First-principles data

[GGA-PBE] AlBN2 (Pm), S-for-N substitution (4-fold site), 1 in 16 (remark: doubtful): net spin magnetization integrated over the cell = 0.407 Bohr magnetons, maximum spin magnetic moment on a single atom = 0.005 Bohr magnetons
[PBEsol+D3(BJ)] zinc blende aluminium arsenide, neutral As-site vacancy, 32-atom cell: net spin magnetization integrated over the cell = 0.926 Bohr magnetons, maximum spin magnetic moment on a single atom = 0.157 Bohr magnetons